Computed values

At the r²SCAN level, bixbyite Al2O3 (Ia-3) shows an elastic tensor component C11 of 447 GPa, an elastic tensor component C12 of 129 GPa and an elastic tensor component C44 of 131 GPa.
At the r²SCAN level, Bi2ReO6 (Aea2) shows an electronic density of states at the Fermi level N(E_F) of 0.29 per eV per atom.
According to HSE06, Li6MoN4 (P42/nmc) has a calculated energy band gap of 3.84 eV.
According to r²SCAN+rVV10, Ta6O13(TeO3)2 (P63/m) has a Ta 5d PDOS per atom integrated over occupied states of 2.3, a tantalum 5d band centre (filled states only, valence band top at zero) of -3.96 eV, a Te 5s PDOS per atom integrated over occupied states of 1.4, a tellurium 5s band centre (filled states only, valence band top at zero) of -7.47 eV, a Te 5p PDOS per atom integrated over occupied states of 1.8 and a tellurium 5p band centre (filled states only, valence band top at zero) of -4.28 eV.
According to r²SCAN+rVV10, triclinic Pr₇C₃Br₁₀ (P-1) has a mean Bader atomic volume of praseodymium of 21.5 Å³, a mean Bader atomic volume of carbon of 15.6 Å³ and a mean Bader atomic volume of bromine of 38.2 Å³.
At the HSE06 level, TlSnBr2F (P21/m) shows a calculated direct gap E_g^dir of 3.44 eV, a calculated E_g^SOC of 3.13 eV and a calculated direct band gap with SOC of 3.32 eV.
At the r²SCAN+rVV10 level, C6H12Cl2GeSe2 (Cmc21) shows an electron effective mass along c of 0.63 m_e, a m_e* along a of 2.7 m_e and an electron mass parallel to the b-axis of 5.1 m_e.
According to r²SCAN, hexagonal CeNi₂Al₃ (P6/mmm) has an elastic tensor component C11 of 202 GPa, an elastic tensor component C12 of 60.4 GPa, an elastic tensor component C13 of 70.7 GPa, an elastic tensor component C33 of 231 GPa and an elastic tensor component C44 of 87.4 GPa.
At the r²SCAN+rVV10 level, orthorhombic Cs₂KGaSb₂ (Ibam) shows a calculated energy band gap of 1.13 eV.
At the r²SCAN+rVV10 shifted to the HSE06 gap level, triclinic C₂₆H₂₈O₄ (P-1) shows a long-wavelength index of refraction of 1.84, a clamped-ion dielectric permittivity ε(∞) of 3.40, a refractive index at a wavelength of 589 nm of 1.95, a long-wavelength birefringence of 0.612, a Δn(589 nm) of 0.826 and a threshold energy for direct absorption of 1 per micrometer of 3.46 eV.
According to r²SCAN+U, triclinic Cu₄W₃MoO₁₆ (P1) has a Cu 3d PDOS per atom integrated over occupied states of 9.1, a copper 3d band centre (filled states only, valence band top at zero) of -3.25 eV, a W 5d PDOS per atom integrated over occupied states of 3.0, a tungsten 5d band centre (filled states only, valence band top at zero) of -4.34 eV, a Mo 4d PDOS per atom integrated over occupied states of 3.3 and a molybdenum 4d band centre (filled states only, valence band top at zero) of -4.38 eV.
At the r²SCAN+rVV10 shifted to the HSE06 gap level, W3MoSe4S4 (P-6m2) shows a real part of the refractive index at 589 nm with the electric field perpendicular to c of 4.82 and a refractive index along the c axis at 589 nm of 3.20.
At the r²SCAN level, orthorhombic ScZr₂ (Cmcm) shows an average QTAIM charge of Sc of 1.13 e and an average QTAIM charge of Zr of -0.56 e.
According to r²SCAN+rVV10, NaAuSiH6 (P1) has an effective mass of holes at 5° to the c-axis of 0.51 m_e, a m_h* (4° from a) of 2.8 m_e and a m_h* (3° from b*) of 24 m_e.
According to r²SCAN, monoclinic CuAuS₄ (P2/c) has a bulk modulus B_0 of 54 GPa.
At the r²SCAN level, W3Fe3C (Fd-3m) shows an average QTAIM charge of W of 0.67 e, an average QTAIM charge of Fe of -0.07 e and an average QTAIM charge of C of -1.79 e.